Simulation summary

When an interstitial chromium atom in gallium(III) phosphide (GaP) is calculated with DD-RSH-CAM, the minimum Cr–P interatomic distance in charge state +2 is 2.38 Å, the minimum Cr–P interatomic distance in charge state +1 is 2.43 Å and the minimum Cr–P interatomic distance in charge state 0 is 2.42 Å.